scalar-relativistic Hartree-Fock run on an isolated pair of neutral Si and Ar atoms, lowest electronic state found, spin-unrestricted (remark: unlike r2SCAN's) finished: net number of unpaired spins (0.15 Å apart) = 2, net number of unpaired spins (0.45 Å apart) = 2, net number of unpaired spins (0.5 Å apart) = 2, net number of unpaired spins (0.6 Å apart) = 2, net number of unpaired spins (0.7 Å apart) = 2, net number of unpaired spins (0.8 Å apart) = 2
scalar-relativistic PBE0 run on isolated neutral Ni–Sb diatomic system, lowest electronic state found, spin-unrestricted (remark: unlike r2SCAN's) finished: net number of unpaired spins (1.5 Å apart) = 3, net number of unpaired spins (2 Å apart) = 3
scalar-relativistic r2SCAN run on isolated neutral Ta–Tl diatomic system, lowest electronic state found, spin-unrestricted finished: net number of unpaired spins (0.45 Å apart) = 0.00, net number of unpaired spins (0.5 Å apart) = 2, net number of unpaired spins (0.6 Å apart) = 2, net number of unpaired spins (0.7 Å apart) = 2, net number of unpaired spins (0.8 Å apart) = 2, net number of unpaired spins (1.1 Å apart) = 4
scalar-relativistic LDA run on isolated neutral Sc–Tc diatomic system, lowest electronic state found, spin-unrestricted (remark: unlike r2SCAN's) finished: net number of unpaired spins (0.4 Å apart) = 2, net number of unpaired spins (1.6 Å apart) = 0.00
scalar-relativistic r2SCAN run on isolated neutral H–P diatomic system, lowest electronic state found, spin-unrestricted finished: net number of unpaired spins (0.25 Å apart) = 2, net number of unpaired spins (0.3 Å apart) = 2, net number of unpaired spins (0.35 Å apart) = 2, net number of unpaired spins (0.4 Å apart) = 2, net number of unpaired spins (0.45 Å apart) = 2, net number of unpaired spins (0.5 Å apart) = 2
scalar-relativistic ωB97M-V run on an isolated pair of neutral Cr and Pb atoms, lowest electronic state found, spin-unrestricted (remark: unlike r2SCAN's) finished: net number of unpaired spins (1.2 Å apart) = 0.00, net number of unpaired spins (1.3 Å apart) = 2, net number of unpaired spins (1.4 Å apart) = 2, net number of unpaired spins (1.5 Å apart) = 2
scalar-relativistic ωB97M-V run on isolated neutral Ar–Os diatomic system, lowest electronic state found, spin-unrestricted (remark: unlike r2SCAN's) finished: net number of unpaired spins (0.9 Å apart) = 0.00, net number of unpaired spins (2 Å apart) = 2
scalar-relativistic PBE0 run on isolated neutral Ta–Pt diatomic system, lowest electronic state found, spin-unrestricted (remark: unlike r2SCAN's) finished: net number of unpaired spins (1.5 Å apart) = 3, net number of unpaired spins (1.6 Å apart) = 3, net number of unpaired spins (1.8 Å apart) = 3, net number of unpaired spins (2 Å apart) = 3
scalar-relativistic r2SCAN run on isolated neutral He–Br diatomic system, lowest electronic state found, spin-unrestricted finished: net number of unpaired spins (0.7 Å apart) = 1, net number of unpaired spins (0.8 Å apart) = 1, net number of unpaired spins (0.9 Å apart) = 1, net number of unpaired spins (1 Å apart) = 1, net number of unpaired spins (1.1 Å apart) = 1, net number of unpaired spins (1.2 Å apart) = 1
scalar-relativistic r2SCAN run on an isolated pair of neutral Ar and Kr atoms, lowest electronic state found, spin-unrestricted finished: net number of unpaired spins (1.1 Å apart) = 2, net number of unpaired spins (1.2 Å apart) = 0.00, net number of unpaired spins (1.3 Å apart) = 0.00, net number of unpaired spins (1.4 Å apart) = 2, net number of unpaired spins (1.5 Å apart) = 0.00, net number of unpaired spins (1.6 Å apart) = 0.00
scalar-relativistic MP2 run on isolated neutral Mn–Lu diatomic system, lowest electronic state found, spin-unrestricted (remark: less sure, as one determinant describes the pair poorly; unlike r2SCAN's) finished: net number of unpaired spins (1.6 Å apart) = 0.00, net number of unpaired spins (1.8 Å apart) = 0.00
scalar-relativistic r2SCAN run on isolated neutral Cr–Tc diatomic system, lowest electronic state found, spin-unrestricted finished: net number of unpaired spins (0.6 Å apart) = 3, net number of unpaired spins (0.7 Å apart) = 1, net number of unpaired spins (0.8 Å apart) = 1, net number of unpaired spins (0.9 Å apart) = 1, net number of unpaired spins (1 Å apart) = 1, net number of unpaired spins (1.1 Å apart) = 1